At the r²SCAN+rVV10 level, R-3m Ti8C5(01-12) on F-43m InP(110) shows a minimum atom–atom distance between film and substrate of 2.34 Å and an interface dipole of -0.898 eV.
According to r²SCAN, CrSi3/a-Al2O3 (remark: a learned potential made the glass) has an electrode work function (WF) after interface cleavage of 4.79 eV and an unrelaxed interfacial separation energy per unit area of 1.34 J/m^2.
According to r²SCAN+rVV10, the 4H-CdBr2(0001) [4H polytype]/trigonal MgBr2(0001) interface has a W_sep of 0.212 J/m^2, a minimum atom–atom distance between film and substrate of 3.92 Å and an interface dipole of 0.0442 eV.
At the HSE06 + spin-orbit coupling level, the In0.1875Al0.125Ga0.6875As/In0.4375Ga0.5625P heterojunction on a (001) GaAs substrate shows a conduction band step from In0.1875Al0.125Ga0.6875As to In0.4375Ga0.5625P of 0.246 eV, a valence band step from In0.4375Ga0.5625P to In0.1875Al0.125Ga0.6875As of 0.480 eV, a calculated bandgap of In0.1875Al0.125Ga0.6875As of 1.23 eV and a calculated bandgap of In0.4375Ga0.5625P of 1.95 eV.
According to r²SCAN+rVV10 with HSE06 band edges, tetragonal Ni3P(101) on tetragonal Ga2AsP(100) [zincblende (110)] (remark: this method failed a lab check: a barrier's change between two metals on one substrate) has a Schottky barrier height for electrons of 1.10 eV and a Schottky barrier height for holes of 0.657 eV.
According to r²SCAN+rVV10 with HSE06 band edges, trigonal La2O2S(01-11)/tetragonal SnO2(100) has a valence band step from SnO2 to La2O2S of 2.28 eV and a conduction band step from SnO2 to La2O2S of 3.51 eV.
According to r²SCAN+rVV10, the cubic ScPt3(100)/cubic RbF(100) interface, fit 2 (remark: this method failed a lab check: work of separation) has a W_sep of 0.518 J/m^2.
At the r²SCAN+rVV10 with HSE06 band edges level, monoclinic MgWO4(11-1)/monoclinic TaON(11-1) shows a valence band step from TaON to MgWO4 of -1.89 eV and a conduction band step from TaON to MgWO4 of -0.150 eV.
At the HSE06 + spin-orbit coupling level, InP/Hg0.0625Mg0.9375S0.6875Te0.3125 on InP(110) (remark: this method failed a lab check: barrier for electrons) shows a conduction band step from InP to Hg0.0625Mg0.9375S0.6875Te0.3125 of 0.568 eV.
At the r²SCAN+rVV10 with HSE06 band edges level, I-43d Sc4C3(100) on Fm-3m MgS(100) shows a valence band step from MgS to Sc4C3 of 2.75 eV and a conduction band step from MgS to Sc4C3 of -0.112 eV.
According to r²SCAN+rVV10, the orthorhombic TiSi(210)/cubic Lu2Ti2O7(100) interface has a minimum atom–atom distance between film and substrate of 1.87 Å and an interface dipole of -0.819 eV.
At the r²SCAN+rVV10 level, sulfuryl fluoride [No. 92] shows a magnetic moment per atom of 0.00 μB/atom.
At the r²SCAN+rVV10 with HSE06 band edges level, rhombohedral GeSb2Te4(0001)/monoclinic GdNbO4(010) (remark: 4f levels left out) shows a valence band step from GdNbO4 to GeSb2Te4 of 3.40 eV and a conduction band step from GdNbO4 to GeSb2Te4 of -1.56 eV.
According to HSE06 + spin-orbit coupling, the GaSb/Al0.875Ga0.125As0.1875Sb0.8125 heterojunction on a (001) GaSb substrate has a conduction band step from GaSb to Al0.875Ga0.125As0.1875Sb0.8125 of 0.346 eV, a valence band step from Al0.875Ga0.125As0.1875Sb0.8125 to GaSb of 0.475 eV, a calculated bandgap of GaSb of 0.589 eV and a calculated bandgap of Al0.875Ga0.125As0.1875Sb0.8125 of 1.41 eV.
According to r²SCAN+rVV10, the TiSe2–monolayer α-In2Se3 (tetrahedral In down) interface has an unrelaxed separation energy per unit area of 0.234 J/m^2, an interfacial spacing of 3.41 Å, a WF of the contact of 5.53 eV and an E_vac(with sheet) − E_vac(without sheet) of 1.08 eV.
At the r²SCAN+rVV10 level, the tetragonal InGaP2(100) [zincblende (110)]/cubic CaO(100) interface shows a W_sep of 0.551 J/m^2, a minimum atom–atom distance between film and substrate of 2.27 Å and an interface dipole of 2.28 eV.